DFT results

Within hybrid DFT (HSE06), ZrMoSnS₆ in P3m1 is found to have a calculated band gap E_g of 0.0 eV.